## GaAl7N8 [No. 8], Nb dopant on an Al site, an ordered alloy, on the 4b site with 4 N neighbours at a mean 1.89 Å
DD-RSH-CAM results
distance from the Nb atom to its nearest neighbour, N (charge +2): 1.92 Å
displacement of the Nb atom from the lattice site (charge +2): 0.05 Å
distance from the Nb atom to its nearest neighbour, N (charge +1): 1.97 Å
displacement of the Nb atom from the lattice site (charge +1): 0.14 Å
distance from the Nb atom to its nearest neighbour, N (charge 0): 2.04 Å
displacement of the Nb atom from the lattice site (charge 0): 0.23 Å